Simulation summary

Crystal	Space group	Case	Method	Remark	Result
TiPt4S3Se7	#8	substitutional Sb impurity at the Se site (site 5 of 7), dopant: Sb, 14.3%	r2SCAN+D3(BJ)	-	lattice parameter along the a axis 12.48 Å; b 3.653 Å; lattice parameter c 13.60 Å; average bond length at the dopant site (3 nearest neighbors) 2.653 Å; relative variation of the volume per atom -0.854 %
Hf2Se3	P21/m	-	OFR2	-	average DOS within approximately ±0.2 eV of the Fermi level 0.254 states/eV per atom
W2Mo13	#2	-	MACE-MPA-0 (machine-learned potential)	-	shear modulus (VRH average) 116.4 GPa; Young's modulus (Voigt–Reuss–Hill average) 311.1 GPa; isotropic Poisson ratio (VRH) 0.337; longitudinal sound speed in the polycrystalline material 6.444 km/s; polycrystalline shear wave velocity 3.198 km/s; Debye temperature from elastic wave velocities 426.6 K
MgZrNi	P-62m	-	PBEsol	-	E_form -0.19 eV atom⁻¹
Zn5S3Se2	C2	-	PET-MAD-S 1.6 (machine-learned potential)	-	E_form -0.96 eV atom⁻¹
Ga3AlSe2S2	#8	-	rev-vdW-DF2	-	hole effective mass (harmonic mean over directions) 0.366 m0
ScTa4Fe5	#123	(101) facet, 8.9 Å thick layer	PBEsol	-	surface energy per unit area 3.11 J/m^2
RbNpCuS3	#63	-	PBEsol	-	E_form -1.14 eV atom⁻¹
TiCu4	Pnma	(100) surface, 4.5 Å film	LDA	-	average DOS within approximately ±0.4 eV of the Fermi level 0.633 states/eV per atom
Ca8PdAu5	#82	neutral H in an interstitial position, 28-atom supercell	r2SCAN	-	average DOS within approximately ±0.4 eV of the Fermi level 0.483 states/eV per atom
RuB (ruthenium monoboride)	#187	substitutional Ir impurity at the Ru site, substituted fraction x = 1/18	PBEsol	-	substitution energy E_sub 0.07 eV
MnCo8	#139	(001) facet, 3.5 Å thick layer	r2SCAN	-	net magnetization 2.15 μ_B/atom
TaNi2Al3	P4/mmm	-	HSE06	-	average DOS within approximately ±0.4 eV of the Fermi level 0.276 states/eV per atom
Rh5CuAl4	P4/mmm	(110) surface, 4.2 Å film	HISS	-	average DOS within approximately ±0.2 eV of the Fermi level 0.358 states/eV per atom
RbAuTe	#194	substitutional As impurity at the Te site, substituted fraction x = 1/8	r2SCAN	-	calculated energy of the lowest unoccupied state relative to the highest occupied state 0.000 eV
La4InTe3	#139	neutral Te vacancy (site 1 of 2), relative to the pure elements, supercell of 32 atoms	HSE06	doubtful: it includes the strain energy of another functional's geometry	E_f 4.53 eV